First-principles data

With DFT-PBEsol, we obtain for Mg2HgCd3S3Te3 (space group #157) a volume of 28.8 A^3/atom.